First-principles data

La3Mn2N5 (No. 71)
functional: HSE06
calculated band gap E_g: 0.5 eV